With WC, we obtain for the (010) surface plane of ordered Hf0.5Ti0.5Si (P21/m) (film thickness 3.7 Å) a work function of 4.0 eV. Calculations on the (111) surface plane of fluorite-type PtSn2 (film thickness 11.3 Å) with DFT (PBE) yield an average DOS within approximately ±0.2 eV of the Fermi level of 0.436 states/eV per atom. With HSE06@PBE, we obtain for the (010) surface plane of ordered Si0.5Ge0.5 (Imm2) (H-terminated 5.9 Å slab) a CBM depth below vacuum of 2.9 eV. With DFT (PBEsol), we obtain for In2Sc3AlN6 (Cm) an avg. distance from Sc to its 4 NNs of 2.098 Å.